First-principles data

1. bare TiN(100), surface Ti atom (bonded to 5 N, and to In of the adsorbate; 0.1 Å below the adsorbate-free surface's top heavy atom) beside the adsorbed product of the step InMe3 → InMe2* + Me*, coverage 0.86 per nm²: RPBE ΔSCF on r2SCAN+rVV10 geometries (remark: its lab check passed, but had no case like this; the product may have lower forms) Ti 2p3/2 CLS relative to the substrate component -0.03 eV
2. surface-hydroxylated anatase TiO2(001) (4.7 OH_t/nm²), surface Ti atom (bonded to 5 O, and to F of the adsorbate; 1.7 Å below the adsorbate-free surface's top heavy atom; Ti-O 1.75 to 2.14 Å, Ti-adsorbate F 2.03 Å) beside intact adsorbed MoF6, adsorption density 0.78 nm⁻²: r2SCAN ΔSCF on r2SCAN+rVV10 geometries (remark: its lab check passed, but had no case like this; the real surface's full reconstruction is left out; at best metastable, as a reacted form is lower; less sure for a transition metal in a compound) Ti 2p3/2 CLS relative to the substrate component 0.04 eV, initial-state contribution to the substrate-referenced titanium 2p3/2 binding-energy shift -0.16 eV, final-state (screening) contribution to the Ti 2p3/2 binding energy shift from the substrate line 0.20 eV
3. bare C54-phase TiSi2(001), surface Ti atom (bonded to 8 Si, and to Cl of the adsorbate; 0.1 Å above the adsorbate-free surface's top heavy atom; one of 3 alike) beside reacted InCl3 (split into In (on Si) and 3 × Cl (on Ti)), adsorption density 0.64 nm⁻²: RPBE ΔSCF on r2SCAN+rVV10 geometries (remark: its lab check passed, but had no case like this; the thin slab distorts; the surface is metastable, as it has a lower form; other products may be lower) Ti 2p3/2 CLS relative to the substrate component 0.81 eV